{"compound": "monoclinic zirconium oxide", "space_group": "P2_1/c", "system": "nearest-neighbor Sr_Zr–v_O pair, charge +1, spin 1/2, on the O site with 3 Zr at a mean 2.09 Å, about C1 symmetry, nucleus: Sr with 7 O at 2.29 to 3.01 Å, part of the defect, 4.24 Å from the atom with the most spin", "method": "HSE06", "remark": "this charge is never the stable one", "f-electron spin density integrated over the atomic PAW sphere [electrons]": 0.001}